Q³ α-cristobalite SiO$_{2}$(101) surface (4.9 SiOH nm⁻²), band of the O-H stretch of weakly hydrogen-bonded OH bonded to Si (2 modes per cell) at the reacting site before the step Zn-O-H* + HfCl4 → Zn-O-HfCl3* + HCl (earlier: ZnMe2 binds at O-H and loses Me as CH4, then H2O replaces the grafted group's Me with OH, releasing CH4), cell area 1.6 nm² | r2SCAN+rVV10 (remark: such values missed their lab check in r2SCAN+rVV10) | intensity-weighted mean harmonic frequency 3691 cm^-1 | vibrational wavenumber in the harmonic approximation with hydrogen exchanged for deuterium 2688 cm^-1